Simulation summary

| compound | symmetry | case | method | remark | electron affinity [eV] |
|---|---|---|---|---|---|
| orthorhombic lead(IV) oxide | Pnnm | (0 0 1) slab, d$_{slab}$ = 8.5 Å | r2SCAN | - | 6.55 |
| CoSb$_2$O$_3$Br$_2$ | - | Pb dopant on a Sb site (Pb$_\text{Sb}$) in a sheet, 12.5% Pb substitution | HSE06 | not the ground state; doubtful | 5.16 |
| tetragonal BeCdO$_2$ | I$\bar{4}$2d | (1 1 0) slab, d$_{slab}$ = 8.2 Å | r²SCAN+rVV10 | - | 3.94 |
| trigonal InZnVF$_6$ | P312 | (11$\bar{2}$0) slab, d$_{slab}$ = 8.0 Å | HISS | - | 3.31 |
| monoclinic Pd$_2$SeS$_3$ | Pc | 2D sheet, 2-layer slab | HSE06 | - | 4.42 |
| monoclinic Ba$_2$GaSnAs | P2$_1$/m | (1 0 0) slab, d$_{slab}$ = 22.6 Å | HSE12s+SOC | - | 2.84 |
| orthorhombic distrontium silicate | Fddd | (0 1 0) slab, d$_{slab}$ = 12.7 Å | LDA | - | 2.80 |
| Pt3SeS5 | - | Cu substituting for Pt (next to 6 S) in a sheet, 1 in 9 | HISS | doubtful | 5.76 |
| Ge$_2$PtSe$_2$Te$_2$ | - | 2D sheet | N12-SX | - | 4.35 |
| cubic Cs$_2$NaTiF$_6$ | Fm$\bar{3}$m | (1 1 0) slab, d$_{slab}$ = 12.3 Å | HSE06 | - | 1.45 |
| orthorhombic Ag$_2$TlAsS$_4$ | I222 | (0 1 0) slab, d$_{slab}$ = 10.2 Å | HSE06 | - | 3.75 |
| Sr2NF | - | (001) film, about 13 Å thick, with H for the outermost F | HISS+SOC | - | 1.04 |
| triclinic BaIrO$_5$ | P$\bar{1}$ | (0 1 0) slab, d$_{slab}$ = 11.6 Å | HSE12s | doubtful | 5.55 |
| monoclinic InSb$_3$S$_6$ | P2$_1$/m | 2D sheet, 1 monolayer | LDA | - | 4.78 |
| tetragonal Ag$_2$AuVS$_4$ | I$\bar{4}$2m | (1 0 0) slab, d$_{slab}$ = 5.5 Å | HSEsol+SOC | doubtful: this k-mesh is coarse for a metal | 4.60 |
| orthorhombic LiCaSb | Pnma | (0 0 1) slab, d$_{slab}$ = 12.3 Å | PBEsol | - | 1.90 |
| monoclinic LaCu$_2$F$_6$ | C2/m | (1 1 0) slab, d$_{slab}$ = 3.7 Å | WC | - | 5.26 |
| tetragonal RbKMgH$_4$ | I4mm | (1 0 0) slab, d$_{slab}$ = 10.1 Å | PBEsol+D3(BJ) | - | 1.00 |
| Hg3STe2 | Imm2 | (100) surface, 8.9 Å film | vdW-DF-cx | - | 4.49 |
| Na2Nb2Se3S | P3m1 | (11-20) surface, 5.2 Å film | HSE06 | - | 3.84 |
| ScSiSe3 | - | sheet | r²SCAN+D3(BJ) | - | 4.86 |
| orthorhombic Sc$_2$S$_2$Se | Immm | (1 0 0) slab, d$_{slab}$ = 7.4 Å | PBEsol | - | 4.02 |
| monoclinic MgPb$_2$SnSe$_4$ | C2/m | (0 1 0) slab, d$_{slab}$ = 10.4 Å | PBEsol | - | 4.24 |
| monoclinic In$_5$As$_2$Sb$_3$ | Cm | (0 1 0) slab, d$_{slab}$ = 6.7 Å | LDA | - | 4.57 |